Simulation summary

* InPt₅ [P6̄2m], Zn substituting for Pt (next to 2 In and 10 Pt), 1 out of 30: r2SCAN electronic DOS in a window of about ±0.4 eV centered on the Fermi energy 0.860 states/eV per atom
* AlPd₆Ta [P4/mmm], Ag substituting for Pd (next to 4 Al and 8 Pd), 1 out of 24: r2SCAN energy of substitution 0.95 eV
* Bi₄Ti₃Ca [Fmmm]: optB88-vdW electronic DOS in a window of about ±0.4 eV centered on the Fermi energy 0.543 states/eV per atom
* VKCl₆ [F4̄3m], Mo substituting for vanadium, 1 out of 4: HSE06 net magnetic moment of the simulation cell (spin only) 1 μ_B, highest spin magnetic moment among all atomic sites 0.667 μ_B
* BiY₃O₄Se₂ [Amm2]: HSE03+SOC volume 17.7 A^3/atom
* Y₂C(001) [Fd3̄m], t_film = 12.8 Å: r2SCAN mean NN distance 2.438 Å, film thickness measured between the outermost atomic centers 10.42 Å, min. internuclear distance 2.386 Å
* Ti2Ag [I4/mmm], (100) surface, 7.3 Å film: PBEsol electronic DOS in a window of about ±0.2 eV centered on the Fermi energy 1.403 states/eV per atom
* Ca2MnI6 [R-3], sheet, 2 layers: LDA highest spin magnetic moment among all atomic sites 4.296 μ_B
* InAuHf [P6̄m2]: optB86b-vdW calculated bandgap energy 0.00 eV
* Ir₃Ta₂Mg₂ [R3̄m], neutral Ir-site vacancy (14-fold site), 28-atom supercell: HISS electronic DOS in a window of about ±0.4 eV centered on the Fermi energy 0.345 states/eV per atom
* La₂H₅(110) [I4₁/amd], t_film = 5.8 Å: LDA calculated bandgap energy 0.00 eV
* Sn₂Ru₃Sc [P3̄m1]: r2SCAN electronic DOS in a window of about ±0.4 eV centered on the Fermi energy 0.419 states/eV per atom
* AlGa₂In₂N₅(100) [C2], t_film = 14.8 Å: r2SCAN mean NN distance 1.945 Å, film thickness measured between the outermost atomic centers 13.94 Å, min. internuclear distance 1.804 Å
* WNb₄C₂N₃ [P3m1], Si substituting for C (site 2 of 2), 25% Si substitution: r2SCAN electronic DOS in a window of about ±0.4 eV centered on the Fermi energy 0.318 states/eV per atom
* SrCO₃(010) [P2₁/m], t_film = 5.1 Å: LDA (remark: doubtful: it includes the strain energy of another functional's geometry) surface energy γ 0.89 J/m2
* CrWO₄ [Cmmm], Mo substituting for W, 1 out of 4: HSE06 (remark: not the ground state; doubtful: the cells may differ in a second way, such as a distortion that only some of them made, so their differences needn't come from the stated change) electronic DOS in a window of about ±0.4 eV centered on the Fermi energy 0.008 states/eV per atom, net magnetic moment of the simulation cell (spin only) 14 μ_B
* Pt4Ni3Sn [I4/mmm]: PBEsol unit-cell parameter a 3.896 Å, lattice parameter c 14.62 Å, crystal density 16.09 g/cm3, mean NN distance 2.627 Å, min. internuclear distance 2.589 Å
* Ni₂PtCo₄(112̄0) [R3m], t_film = 6.4 Å: r2SCAN workfunction 4.55 eV
* Co₃Si [I4/mmm]: r²SCAN-L electronic DOS in a window of about ±0.2 eV centered on the Fermi energy 1.139 states/eV per atom, Fermi velocity averaged over the Fermi surface 2.219 10⁵ m/s, spin polarisation in the vicinity of the Fermi level -59.52 %, highest spin magnetic moment among all atomic sites 1.344 μ_B
* PdLa₂O₂(101) [I4/mmm], t_film = 11.3 Å: r2SCAN electron affinity (EA) 1.93 eV
* GaIn₄As₂Sb₃(100) [Imm2], t_film = 4.4 Å: HSE06 calculated lowest direct band-gap energy E_dir 1.513 eV
* Ba2Au5Ga [I4mm], (100) surface, 16.3 Å film: r²SCAN+SOC workfunction 3.83 eV
* La3Fe2Cu2Si4 [Immm], neutral Cu-on-La antisite (15-fold site), 33-atom cell: r²SCAN+rVV10 electronic DOS in a window of about ±0.4 eV centered on the Fermi energy 0.602 states/eV per atom
* AlCaAsO [P6₃mc], neutral Al self-interstitial, 32-atom supercell: TASK (remark: doubtful: the moment doesn't fit the electron count, so bands are partly filled on this k-mesh) net magnetic moment of the simulation cell (spin only) 0.778 μ_B, highest spin magnetic moment among all atomic sites 0.047 μ_B